First-principles data

At the vdW-DF-C09 level, a neutral native scandium interstitial in hexagonal Sc2ZrS3 in P6_3/mmc (36-atom simulation cell, with respect to the elemental phases) (remark: doubtful: it includes the strain energy of another functional's geometry) shows a formation energy of 3.37 eV.

At the PBEsol+DMFT level, orthorhombic Ru2CoNi in Pmmm shows a largest lasting moment of a d shell in the paramagnet of 0.529 μB, a largest instantaneous moment of a d shell of 1.575 μB and a mass enhancement of the quasiparticles of 1.560.

At the GGA-PBEsol level, PdPtS4 in Fdd2 (remark: doubtful: the cell and its end members may not have kept one structure) shows an energy of mixing from PtS2 and PdS2 in the Pnnm structure of 23.7 meV/atom.

According to HSE, the (11-20) surface of Ru2CoCu in P-6m2 (6.5 Å film) (remark: doubtful) has a work function of 4.22 eV.

At the GGA-PBEsol level, the (11-20) trigonal MoAlN2 surface in P3m1 (6.0 Å slab) shows a surface energy of 1.39 J/m².

According to r2SCAN+rVV10, monoclinic MnAu2Ag6 in C2/m has a density of states within about 0.2 eV of the Fermi level of 0.298 states/eV per atom and a largest spin moment on one atom of 4.388 μB.

According to GW (G0W0@HSE06), a neutral barium antisite on the cadmium site in tetragonal Ba2CdH6 in I4/mmm (36-site supercell) has a calculated widest gap near the Fermi level of 2.688 eV and a calculated gap between filled and empty levels of 2.688 eV.

According to SCAN+rVV10, orthorhombic ZrTaNbMoS8 in Pmm2 has a calculated band gap of 0.00 eV.

At the r²SCAN level, a titanium-on-niobium substitution in tetragonal ordered Ta0.5Nb0.5W in P4/mmm (1 out of 8) shows a lattice constant a of 3.222 Å, a lattice constant c of 6.450 Å, a mean distance from the doped site to its 8 nearest neighbours of 2.792 Å and a change in volume per atom of -0.302 %.

At the rVV10 level, a freestanding sheet of monoclinic V2Sn3S10 in C2/m (layer number N = 1) shows a largest spin moment on one atom of 0.949 μB.

According to HSE, rhombohedral Ge2Se3 in R-3m has a density of states within about 0.4 eV of the Fermi level of 0.366 states/eV per atom.

At the MS-B86bl level, B2 CoAl in Pm-3m shows a density of states within about 0.4 eV of the Fermi level of 0.461 states/eV per atom.

According to HSE, As substituting for P (site 2 of 2) in MgCu2P2O8 in P1 (1 in 8) (remark: doubtful) has a calculated widest gap near the Fermi level of 3.686 eV.

According to r²SCAN, the (11-20) NiAs-type TiS surface (11.2 Å slab) has a mean distance to the nearest neighbour of 2.410 Å, a distance between the film's outermost nuclei of 10.16 Å and a shortest distance between two atoms of 2.298 Å.

According to GGA-PBEsol, the (11-20) trigonal ordered Ba0.5Ca0.5PtGa surface in P-3m1 (6.6 Å slab) has a work function of 3.19 eV.

At the GAM level, a phosphorus-on-arsenic substitution in triclinic ordered InAs0.25Sb0.75 in P-1 (1 out of 4) shows a density of states within about 0.4 eV of the Fermi level of 0.558 states/eV per atom.

According to r²SCAN, the (100) orthorhombic RuB2 surface (10.0 Å slab) has a surface energy of 2.72 J/m².

At the HSE level, the (10-10) rhombohedral Sc2GeS surface in R-3m (4.3 Å slab) (remark: doubtful: it includes the strain energy of another functional's geometry) shows a surface energy of 1.14 J/m².

According to r²SCAN, a cobalt-on-silicon substitution in gupeiite (Fe3Si) (1 out of 8) has a lattice constant a of 5.633 Å, a mean distance from the doped site to its 8 nearest neighbours of 2.420 Å and a change in volume per atom of 0.628 %.

According to PET-OMat-S+D3(BJ) (machine-learned potential), a mercury-on-cadmium substitution (site 1 of 3) in monoclinic ordered Cd0.75Zn0.25Te in Pm (1 out of 12) has a substitution energy of 0.56 eV.

According to GGA-PBEsol, the (001) triclinic Ba2Sr2Ca3 surface in P-1 (17.4 Å slab) has a density of states within about 0.2 eV of the Fermi level of 1.400 states/eV per atom.

According to r²SCAN, the (110) monoclinic FeCo2 surface in C2/m (13.6 Å slab) has a surface energy of 2.74 J/m².

At the HSE level, a neutral native yttrium interstitial in cubic Y4FeGa12 in Im-3m (34-atom simulation cell, with respect to the elemental phases) (remark: doubtful: it includes the strain energy of another functional's geometry) shows a formation energy of 3.37 eV.

According to HSE, a niobium-on-tantalum substitution in orthorhombic LaTaO4 (1 out of 4) has a lattice constant a of 3.937 Å, a lattice constant b of 14.77 Å, a lattice constant c of 5.644 Å, a mean distance from the doped site to its 6 nearest neighbours of 1.983 Å and a change in volume per atom of -0.154 %.

According to GGA-PBEsol, the neutral carbon interstitial in tetragonal Ca2ZnGa7 in P-4m2 (30-atom simulation cell, with respect to the elemental phases) has a formation energy of 2.74 eV.

At the DFT-LDA level, the neutral carbon interstitial in tetragonal VCuGa2 in P4/mmm (32-site supercell) shows a density of states within about 0.4 eV of the Fermi level of 0.532 states/eV per atom.

According to LAK, the (001) orthorhombic K2TlBr3 surface in Immm (13.9 Å slab) has an ionization potential of 5.32 eV.

At the r2SCAN+SOC level, the neutral argon interstitial in tetragonal Sc2AsSe in P4/mmm (32-atom simulation cell, with respect to the elemental phases) (remark: doubtful: it includes the strain energy of another functional's geometry) shows a formation energy of 7.91 eV.

According to TASK, pyrochlore La2Zr2O7 has a calculated widest gap near the Fermi level of 5.311 eV and a calculated gap between filled and empty levels of 5.311 eV.

At the HSE level, Ge substituting for Al in AlB2P3 in Pmm2 (1 in 8) (remark: doubtful: it includes the strain energy of another functional's geometry) shows a substitution energy of 1.78 eV.

At the BEEF-vdW level, a manganese-on-silicon substitution in orthorhombic SiSe2 (1 out of 12) (remark: doubtful: it relaxed to a cell whose proportions differ from the given one's by over 8%) shows a net spin moment of the cell of 3.001 μB and a largest spin moment on one atom of 3.029 μB.

According to HSE, Ga4Al3As6Sb in R3m has a calculated widest gap near the Fermi level of 0.733 eV and a calculated gap between filled and empty levels of 0.733 eV.